non-polar orthorhombic (Pbcn) Hf0.5Zr0.5O2 with Te on 6.25% of the cation sites (stress-free, one quasi-random Hf15Zr15Te2O64 cell) was studied in r2SCAN+rVV10, where its average QTAIM atomic charge of Te equals 2.50 e, its average QTAIM atomic charge of Hf equals 2.74 e, its average QTAIM atomic charge of Zr equals 2.70 e and its average QTAIM atomic charge of O equals -1.35 e. HfO2 in the orthorhombic Pbcn structure with 6.25% Te substitution on the cation sublattice (stress-free, one quasi-random Hf30Te2O64 cell) was studied in r2SCAN+rVV10, where its average QTAIM atomic charge of Te equals 2.50 e, its average QTAIM atomic charge of Hf equals 2.74 e and its average QTAIM atomic charge of O equals -1.36 e. monoclinic (P21/c) ZrO2 with Te on 3.12% of the cation sites (stress-free, one quasi-random Zr31TeO64 cell) was studied in r2SCAN+rVV10, where its average QTAIM atomic charge of Te equals 2.50 e, its average QTAIM atomic charge of Zr equals 2.68 e and its average QTAIM atomic charge of O equals -1.34 e.